We ran HSE on a neutral Sc vacancy (8-fold site) in Sc3Si5 [P1] (32-atom cell) and found that its N(E) within ~0.4 eV of EF is 0.285 states/eV per atom.

When CuLaMg [P-62m] is calculated with N12, the N(E) within ~0.4 eV of EF is 0.964 states/eV per atom.

When AgCu12Ge2Ni [Imm2] is calculated with GGA-PBEsol, the N(E) within ~0.4 eV of EF is 0.339 states/eV per atom and the enthalpy of mixing ΔH_mix from the P-6m2 end members AgCu6Ge and NiCu6Ge is -0.301 meV atom⁻¹.

When Mg substituting for Ga in Mo2GaC MAX phase [P63/mmc] (1 in 8) is calculated with HSE03, the N(E) within ~0.4 eV of EF is 0.454 states/eV per atom.

When Cr substituting for Mn in MnFe3Co3 [Fmm2] (25% Cr) is calculated with LDA (remark: doubtful), the N(E) within ~0.4 eV of EF is 1.351 states/eV per atom, the spin polarisation in the vicinity of the Fermi level is -27.00 %, the net magnetic moment of the simulation cell (spin only) is 49.46 μB and the max. atomic spin moment ms is 2.392 μB.

When AlGaInMn3 [Pm] is calculated with r²SCAN, the N(E) within ~0.4 eV of EF is 0.577 states/eV per atom, the spin polarisation in the vicinity of the Fermi level is -39.82 %, the max. atomic spin moment ms is 3.559 μB and the enthalpy of mixing ΔH_mix from the Cmmm end members Mn3Ga2Al and Mn3In2Al is 28.13 meV atom⁻¹.

We ran r²SCAN on W_Zr in GaRhRuZr [F-43m] (substitution level 1/8) and found that its N(E) within ~0.4 eV of EF is 0.398 states/eV per atom.

When PdTaV4 [Cmmm] is calculated with optPBE-vdW, the N(E) within ~0.4 eV of EF is 1.048 states/eV per atom and the enthalpy of mixing ΔH_mix from the Cmmm end members V5Pd and Ta5Pd is 20.66 meV atom⁻¹.

When Ca2In7Rh2Sn [Cm] (well-separated dopants) is calculated with MS-B86bl, the N(E) within ~0.4 eV of EF is 0.270 states/eV per atom.

When Al7CaNi5 [Imm2] is calculated with optB86b-vdW, the N(E) within ~0.4 eV of EF is 0.481 states/eV per atom.

When neutral Vac_Se (site 7 of 7) in a sheet of ordered Hf0.5Ti0.5Se1.75Te0.25 (36 atoms per supercell) is calculated with r2SCAN+SOC, the N(E) within ~0.4 eV of EF is 0.404 states/eV per atom.

When Ni3PtSi4Y2 [P-4m2] is calculated with r²SCAN, the N(E) within ~0.4 eV of EF is 0.445 states/eV per atom.